Computed values

VO2 (space group Pnma)
functional: MS2
largest single-site spin moment (m_max): 1.090 μB

orthorhombic AuInSn (space group Amm2, orthorhombic)
functional: r2SCAN meta-GGA
formation energy from the elements: -0.2 eV/atom

orthorhombic Mg2CdSe2S (space group Cmc21, orthorhombic)
functional: MACE-MPA-0 (machine-learned potential)
formation energy from the elements: -1.1 eV/atom

tetragonal Sc2TaVO8 (space group I-4, tetragonal)
functional: r2SCAN meta-GGA
cell volume per atom: 11 Å^3/atom

trigonal Si2CGe (space group P3m1, trigonal)
functional: MACE-MPA-0 (machine-learned potential)
remark: doubtful: it relaxed to a cell whose proportions differ from the given one's by over 8%
cell volume per atom: 15 Å^3/atom

anti-Ruddlesden-Popper Ca4Sb2O (space group I4/mmm), neutral Li interstitial, 35-atom cell, from the pure elements
functional: DFT (PBEsol)
ΔEf: 0.5 eV

K4HgAsP (space group R3m)
functional: PET-MAD-S 1.6 (machine-learned potential)
transverse sound velocity vt of the polycrystalline aggregate: 1.565 km s⁻¹
Debye temperature from elastic wave velocities: 156.8 K

CuO (space group P42/mmc), (101) surface, 5.1 Å film
functional: WC
near-Fermi-level density of states (DOS, window half-width ≈ 0.2 eV): 0.650 states/eV per atom